First-principles data

crystal  case  functional  remark  Ru 3d5/2 XPS shift due to initial-state effects, relative to Ru with 4 bonded O neighbors in RuO4 vapor [eV]
Cl:Si0.5Ge0.5(100)-(2×1) with both atoms of every dimer singly Cl-terminated  Ru atom (in O3Ru; bonded to 3 O, and to Ge of the surface) of reacted RuO4 (split into O2Ru (on Ge and Si), O (on Ge and Si) and O (on Si)), θ = 0.82 nm⁻²  r2SCAN ΔSCF on r2SCAN+rVV10 geometries  not checked against measurements; one random arrangement of the alloy; other products may be lower; less sure for a transition metal in a compound  -5.25